Simulation summary

crystal; space group; system; functional; E_surf [J/m^2]
Hg2Ta4C3; P-3m1, no. 164; (0001)-oriented surface; r²SCAN; 0.5
Pt2CsSb2; I4/mmm, no. 139; (001)-oriented surface; r2SCAN+rVV10; 0.4
LaBi; Fm-3m; (100) surface; r2SCAN+rVV10; 0.6
ThTe; Pm-3m; (100) surface; GGA-PBE; 0.9
Ga3NiBa; I4mm, no. 107; (112)-oriented surface, nonmagnetic calculation; r²SCAN; 0.7
La3SnN; Pm-3m; (100) surface; r2SCAN+rVV10; 1.0
Ac2AgAu; Fm-3m; (211) surface; GGA-PBE; 0.7
NiAcGe2; I4_1/amd, no. 141; (114)-oriented surface, nonmagnetic calculation; r²SCAN; 1.1
Ni2RaAs2; I4/mmm, no. 139; (103)-oriented surface, nonmagnetic calculation; r²SCAN; 0.6
ZrCrO5; P4/n, no. 85; (001)-oriented surface, nonmagnetic calculation; r2SCAN+rVV10; 0.9
CuZnS2; P-4m2; (201) surface; r²SCAN; 0.6
Hf5TlN4; R-3m, no. 166; (0001)-oriented surface; r²SCAN; 1.5
Ir3Th2Ba; Cmcm, no. 63; (010)-oriented surface; GGA-PBE; 0.2
Sn2CdCl6; R-3m, no. 166; (0001)-oriented surface, same orientation, cut at a different position; r2SCAN+rVV10; 0.1
Th2N2Se; P-3m1, no. 164; (01-12)-oriented surface; r²SCAN; 1.0
Cs2Ni4As3P; P4mm; (001) surface, another cut, no spin; GGA-PBE; 0.5